Computed values

α-cristobalite SiO2(101) with 4.9 single silanols per nm², reaction O-Ta(NMe2)4* + H2S → O-Ta(NMe2)3(SH)* + HNMe2 (co-reactant's ligand exchange; following O-H* + Ta(NMe2)5 → O-Ta(NMe2)4* + HNMe2; the grafted Ta is bonded to one O of the surface), 1.63 nm² cell | HSE06-D3(BJ)//r2SCAN+rVV10 with a ωB97M-V cluster correction (remark: r2SCAN+rVV10 missed its lab check on barriers; a lower path may exist) | activation barrier (from the adsorbed state): 0.26 eV | transition-state energy (relative to the separated reactants): -0.19 eV | reverse barrier (from the adsorbed products): 1.16 eV | overall barrier (largest rise from any state to a later one, desorption included): 0.82 eV
additional Ar atom in a-Ta2N, in one cell, at the highest saddle of the easiest endless path, with nearby atoms Ta 2.38, Ta 2.41, Ta 2.42, N 2.52, Ta 2.56, N 2.58, N 2.73 Å away, without zero-point energy | RPBE on rescaled r2SCAN geometries (remark: not checked against measurements; the chain of hops may not join up in DFT; for H in metallic glasses such barriers are mostly above the measured ones; a learned potential made the glass) | activation energy of permeation (per atom, from Ar gas): 9.42 eV
amorphous mixed oxide of indium, gallium and zinc in the atomic proportions 1:2:1, O atom (bonded to 3 Ga; 3.70 Å from the defect) at an O vacancy (charge 0; the missing O was bonded to 1 In, 1 Ga and 1 Zn; nearest metals Ga at 1.6 Å, Zn at 1.8 Å, In at 2.5 Å, Zn at 3.2 Å and Ga at 3.3 Å) | HSE06 on r2SCAN geometries (remark: such values missed their lab check; a learned potential made the glass) | quadrupole coupling C_Q of ¹⁷O: 5.31 MHz
amorphous In2O3, In atom (with a share of the trapped electrons; neighbours O at 2.08, 2.08, 2.19 and 2.25 Å; nearest metal In at 2.88 Å; 1.7 Å from the defect) at an O vacancy (charge 0; the missing O was bonded to 4 In; nearest metals In at 1.7 Å, In at 2.2 Å, In at 2.3 Å, In at 2.6 Å and In at 3.8 Å) | r2SCAN (remark: not checked against measurements; a learned potential made the glass; it may ionize in a larger cell; includes a lasting rearrangement of the glass; with the core hole its sign may differ) | initial-state In 1s binding-energy shift (relative to its element's mean in the defect-free film): 0.24 eV | initial-state In 1s binding-energy shift (relative to the same atom without the defect): 0.53 eV